Computed values

According to BLYP, orthorhombic Ca2Al3 (space group Immm, orthorhombic) has a near-Fermi-level density of states (DOS, window half-width ≈ 0.2 eV) of 0.631 states/eV per atom.

According to DFT-LDA, cubic Rb2NaRhF6 (space group Fm-3m, cubic) (remark: doubtful) has a hole conductivity effective mass (directional harmonic mean) of 5.987 mₑ.

At the SevenNet-0 (machine-learned potential) level, hexagonal PtCdAg2 (space group P-6m2, hexagonal) shows an elastic stiffness c44 of 12.28 GPa, a ν_VRH of 0.409, a polycrystalline longitudinal sound velocity of 3.361 km/s, a S-wave velocity of the polycrystalline material of 1.315 km/s and a Debye temperature (elastic) of 169.8 K.

According to GGA-PBEsol, cubic V3W5 (space group Im-3m, cubic) has a lowest Γ-point phonon frequency excluding acoustic modes (imaginary reported as negative) of 150.1 cm-1.

According to r2SCAN meta-GGA, tetragonal ZrTi2Ru3 (space group P4/mmm, tetragonal) has a formation energy per atom of -0.77 eV per atom.

At the PET-OMAD-S (machine-learned potential) level, orthorhombic W3MoRu2 (space group Cmmm, orthorhombic) (keeping the Nb3MoRu2 lattice) shows a lowest Γ-point phonon frequency excluding acoustic modes (imaginary reported as negative) of -57.81 cm-1.

At the HLE16 level, rhombohedral zinc hexafluorozirconate (space group R-3, rhombohedral) (uniaxially strained by -0.8% along [0001]) shows a direction-averaged optical dielectric constant of 1.926, a direction-averaged n(0) of 1.388 and a double refraction (n_e − n_o) of -0.002.

At the PET-OMat-S (machine-learned potential) level, tetragonal NiTa7 (space group P4/mmm, tetragonal) shows a G_VRH of 45.53 GPa, a Young's modulus E in the Hill approximation of 126.6 GPa, an elastic stiffness c11 of 253.9 GPa, an elastic stiffness c12 of 164.7 GPa, an elastic stiffness c13 of 159.7 GPa and an elastic stiffness c33 of 248.2 GPa.

According to r2SCAN meta-GGA, ZnTe (space group P6422) (+0.75% uniaxial strain along [0001]) has a computed direct band gap of 1.043 eV. Experimentally, unstrained ZnTe (cubic, F-43m) has a band gap of 2.28 eV (300 K, direct).

At the HSE06 hybrid DFT level, tetragonal BaCaMg (space group I4mm, tetragonal) (+1% (110) biaxial strain) shows a near-Fermi-level density of states (DOS, window half-width ≈ 0.2 eV) of 0.994 states/eV per atom, an average Fermi velocity of 3.193 10⁵ m/s, an energy relative to the unstrained structure of 0.923 meV/atom and an avg. in-plane stress (+ = tension) of 0.341 GPa.

At the rVV10 level, trigonal W4Se5Te3 (space group P3m1, trigonal) (uniaxially strained by +2% along [1-100]) shows an energy relative to the unstrained structure of 4.045 meV/atom and a uniaxial stress (+ tensile, − compressive) of 2.748 GPa.

At the r2SCAN meta-GGA level, orthorhombic Cs2PtF2Br2 (space group Pmm2, orthorhombic) (remark: doubtful) shows a hole conductivity effective mass (directional harmonic mean) of 5.658 mₑ.

At the r2SCAN meta-GGA level, monoclinic magnesium hexafluorozirconate (space group C2/m, monoclinic) (remark: doubtful: the cell's symmetry or starting geometry may have kept it from a lower structure) shows a cell volume per atom of 15.9 Å3/atom.

According to mBEEF, rhombohedral CsRbH2 (space group R3m, rhombohedral) has a hole conductivity effective mass (directional harmonic mean) of 1.131 mₑ.

According to r2SCAN meta-GGA, triclinic Nd2W2O9 (space group P-1, triclinic) (remark: doubtful: it includes the strain energy of another functional's geometry) has a formation energy per atom of -2.99 eV per atom.

According to r2SCAN meta-GGA, orthorhombic Cd3Se2Te (space group Imm2, orthorhombic) has a cell volume per atom of 30.9 Å3/atom.

According to r2SCAN meta-GGA, orthorhombic Ti4Si3Pt (space group Cmmm, orthorhombic) (keeping the Ti4Si3Ge lattice) has a mean NN distance of 2.622 Å and an average of the 12 shortest interatomic distances from the Pt site of 2.782 Å.

According to r2SCAN+SOC, tetragonal InGa2AlAs4 (space group I-42m, tetragonal) has a cell volume per atom of 24.1 Å3/atom.

According to PET-MAD-S 1.6 (machine-learned potential), monoclinic Zr2S3Se (space group Pm, monoclinic) (remark: doubtful: it includes the strain energy of another functional's geometry) has a formation energy per atom of -1.76 eV per atom.

According to DFT-LDA, cubic Nb3In (space group Pm-3n, cubic) ((110) plane strained biaxially by +1%, remaining dimensions unchanged) has a near-Fermi-level density of states (DOS, window half-width ≈ 0.2 eV) of 1.566 states/eV per atom, an energy relative to the unstrained structure of 3.977 meV/atom and an avg. in-plane stress (+ = tension) of 3.308 GPa.

According to PET-OMat-S (machine-learned potential), rhombohedral ZrNb3C3 (space group R3m, rhombohedral) has a formation energy per atom of -0.54 eV per atom.

According to r2SCAN meta-GGA, orthorhombic Ga3BAs2Sb2 (space group Pmm2, orthorhombic) has a formation energy per atom of -0.07 eV per atom.

At the vdW-DF-cx level, rhombohedral Ti4NbMo3C4 (space group R3m, rhombohedral) shows a near-Fermi-level density of states (DOS, window half-width ≈ 0.4 eV) of 0.815 states/eV per atom.

At the HSE03 level, trigonal strontium phosphide (space group P-3m1, trigonal) shows a computed direct band gap of 1.657 eV.